First-principles data

Within r2SCAN meta-GGA, rhombohedral Ni3In2Se2 in R-3m (spin-orbit: if heavy) is found to have a lowest principal value of ρe-ph at 300 K from r2SCAN with any correction for spin-orbit interaction of 31.12 μΩ-cm, a ρ_max/ρ_min over directions (r2SCAN, SOC-corrected where applicable) of 1.85, an electrical resistivity due to phonon scattering at 77 K in the Ziman approximation, using r2SCAN with any correction for spin-orbit interaction of 6.58 μΩ-cm, a relative increase in electron-phonon resistivity with temperature at 300 K in r²SCAN (spin-orbit correction included, if any) of 0.357 % per K, a Drude relaxation time at 300 K (r2SCAN, with any spin-orbit correction) of 13.2 fs and a r2SCAN plasma frequency of 3.18 eV.
Within r²SCAN+U+rVV10, the (0001) surface of trigonal MnV5Cl12 in P-3m1 is found to have a surface energy σ of 0.12 J m⁻².
Within r2SCAN meta-GGA, trigonal CaZn2As2 in P-3m1 is found to have a formation energy of -0.81 eV/atom.
Within r2SCAN meta-GGA, the (1 0 0) surface of tetragonal Nb2Ni in P42/mnm is found to have a workfunction of 4.37 eV.
The (11-20) surface of rhombohedral Cs3AsTe3 in R3m was studied in r²SCAN+rVV10, where its VBM depth below vacuum equals 3.07 eV.
Within r2SCAN meta-GGA, tetragonal TiPt5Cd2 in P4/mmm is found to have a volume per atom of 16.0 A^3/atom.
Within r²SCANh, triclinic CsMg6Al5Te14 in P1 is found to have a computed E_gap of 3.25 eV.
Within GGA-PBEsol, hexagonal Ti3Re2Ge3 in P63/mcm is found to have a volume per atom of 15.2 A^3/atom.